Calculated properties

Crystal; Symmetry; Functional; Result
CsClF2; R-3m, rhombohedral; HSE; "electronic permittivity 1.95; lowest optical vibration at Γ 50 cm⁻¹; highest vibration at Γ, with the longitudinal shift 579 cm⁻¹"
ordered Ba0.5Ca0.5Mg2Bi2; P2/m, monoclinic; HSE; calculated band gap 0.95 eV